Computed values

Q: What does DFT (r2SCAN) give for the complex formed by a missing La atom and Y incorporated on the La sublattice in hexagonal La2O3 (remark: the host may rearrange around Y_La–v_La(0); the host may rearrange around Y_La–v_La(-1))?
A: The transition level above valence band (0/-1) is 0.24 eV.

Task: estimate the r2SCAN+rVV10 with HSE06 band edges result for a Cd self-interstitial in sphalerite-type CdTe (remark: further charges may be stable).
Answer: zero phonon line (hole capture at charge +1) 1.19 eV, relaxation energy (hole capture at charge +1) 0.56 eV, emission peak if radiative (hole capture at charge +1) 0.63 eV and emission width at 300 K (hole capture at charge +1) 0.40 eV

Q: What does DFT (r2SCAN) give for the (11-20) facet of hexagonal DyPdIn (P-62m) (outermost layer In, subsurface 2 Dy)?
A: The work function is 3.41 eV.

Task: estimate the DFT (r2SCAN) result for the (1 0 2) facet of tetragonal MgBeSe2 (I-42d) (outermost layer Se, subsurface Mg2Be2Se2, from the bulk band edges).
Answer: electron affinity 3.05 eV

Q: What does r2SCAN+rVV10 give for rhombohedral BaSrMgPd (R3m)?
A: The exfoliation energy is 36.9 meV/Å², the exfoliation energy is 169 meV/atom, the exfoliation energy from a better stacking is 37.3 meV/Å², the layer states at Fermi level is 0.63 per eV per atom and the layer step in vacuum level is 0.14 eV.

Task: estimate the DD-RSH-CAM result for F vacancy in Pb2(SO4)F2 (C2/c) (remark: further charges may be stable).
Answer: transition level above valence band (+1/-1) 4.36 eV and transition level below conduction band (+1/-1) 2.15 eV

Q: What does r2SCAN+rVV10 with HSE06 band edges give for Al incorporated on the Ge sublattice in cubic K4GeSe4 (P-43n) (6c site (0.25, 0.5, 0))?
A: The emission width at 300 K (electron capture at charge 0) is 0.53 eV.

Task: estimate the r2SCAN+rVV10 with HSE06 band edges result for Sn on Ga's site in zinc-blende GaSb (F-43m) (remark: further charges may be stable).
Answer: transition level above valence band (+1/0) 0.87 eV and transition level below conduction band (+1/0) 0.00 eV

Q: What does hybrid DFT (HSE06) give for the (1 1 0) facet of Ge-I (outermost layer a half-occupied layer of Ge, subsurface Ge, from the bulk band edges)?
A: The ionization energy is 5.00 eV.
When Ge (Fd-3m) is measured, the ionisation energy is 4.8 eV (300 K, photoelectric threshold).

Task: estimate the DFT (r2SCAN) result for Ti as a dilute alloying solute in orthorhombic Y5Si4 (Pnma) (remark: it replaces Y).
Answer: heat of solution at saturation 0.23 eV, change of volume -12.8 Å³ per solute atom and solute moment 1.5 μB

Q: What does r2SCAN with HSE06 band edges give for Sm incorporated on the In sublattice in rhombohedral InF3 (R-3c)?
A: The emission width at 300 K (electron capture at charge +1) is 0.85 eV.

Task: estimate the r2SCAN+rVV10 with HSE06 band edges result for a S self-interstitial in orthorhombic ordered CdSe0.75S0.25 (Pmn2_1).
Answer: unpaired electrons (charge +1) 1 and unpaired electrons (charge 0) 0.00

Task: estimate the DFT (r2SCAN) result for the (10-11) facet of rhombohedral CeB2C (R-3m) (outermost layer a half-occupied layer of B2C, subsurface Ce).
Answer: moment within spheres of topmost atoms (Ce) 0.73 μB

Q: What does r2SCAN with HSE06 band edges give for a Sr antisite on the Ca site in monoclinic Sr2CaWO6 (P2_1/c) (remark: further charges may be stable)?
A: The transition level above valence band (+1/0) is 1.03 eV and the transition level below conduction band (+1/0) is 3.60 eV.

Task: estimate the r2SCAN with HSE06 band edges result for an interstitial N atom in m-HfO2 (remark: further charges may be stable).
Answer: transition level above valence band (+3/+2) 0.79 eV, transition level below conduction band (+3/+2) 4.90 eV, transition level above valence band (+2/+1) 1.79 eV, transition level below conduction band (+2/+1) 3.89 eV, transition level above valence band (+1/0) 2.36 eV and transition level below conduction band (+1/0) 3.32 eV

Q: What does DFT (r2SCAN) give for the (0 1 0) facet of orthorhombic MnTaV2O8 (Cmmm) (outermost layer 2 O, subsurface MnTaV2O4)?
A: The work function is 5.44 eV.

Task: estimate the r2SCAN+rVV10 with HSE06 band edges result for Hg vacancy in MgHg2CdTe4 (I-42m).
Answer: transition level above valence band (+2/0) 0.01 eV, transition level below conduction band (+2/0) 1.10 eV, transition level above valence band (0/-2) 0.39 eV and transition level below conduction band (0/-2) 0.72 eV

Task: estimate the r2SCAN with HSE06 band edges result for Zr incorporated on the Bi sublattice in trigonal BiSnSbO6 (P-31c) (at the allowed chemical potentials that minimize its formation energy).
Answer: formation energy with Fermi level at valence band top (charge +1) -0.56 eV and formation energy with Fermi level at valence band top (charge -1) 5.28 eV

Task: estimate the hybrid DFT (HSE06) result for the (0 1 0) facet of orthorhombic FeAs2 (Pnnm) (outermost layer As, subsurface Fe, from the bulk band edges).
Answer: ionization energy 5.84 eV

Task: estimate the r2SCAN+U result for the (0 0 1) facet of kotoite-type Ni3(BO3)2 (outermost layer Ni, subsurface 2 O, from the bulk band edges).
Answer: electron affinity 2.43 eV

Q: What does DD-RSH-CAM give for Cu on Mg's site in Cs4Mg3H10 (Cmce) (site 4a at 0 0 0) (remark: further charges may be stable)?
A: The transition level above valence band (+3/+2) is 0.65 eV, the transition level below conduction band (+3/+2) is 5.00 eV, the transition level above valence band (+2/+1) is 2.10 eV, the transition level below conduction band (+2/+1) is 3.55 eV, the transition level above valence band (+1/0) is 2.71 eV and the transition level below conduction band (+1/0) is 2.93 eV.

Task: estimate the hybrid DFT (HSE06) result for an interstitial H atom in monoclinic ordered CuAlTe1.5Se0.5 (C2).
Answer: transition level above valence band (+1/-1) 0.54 eV and transition level below conduction band (+1/-1) 1.50 eV

Q: What does r2SCAN with HSE06 band edges give for N on O's site in CaAl4O7 (C2/c) (site 8f at 0.19 0.44 0.08, in the growth that favours it most)?
A: The formation energy with Fermi level at valence band top (charge +3) is 1.43 eV, the formation energy with Fermi level at valence band top (charge +2) is 0.66 eV, the formation energy with Fermi level at valence band top (charge 0) is 2.27 eV and the formation energy with Fermi level at valence band top (charge -1) is 4.64 eV.

Q: What does hybrid DFT (HSE06) give for the complex formed by a missing Al atom and N incorporated on the O sublattice in sapphire (Al2O3) (remark: N_O–v_Al(-4) may not be converged; N_O–v_Al can rearrange into a lower defect; v_Al can rearrange into a lower defect)?
A: The binding energy (positive if they attract) (N_O(-1) + v_Al(-3) → N_O–v_Al(-4)) is -1.21 eV.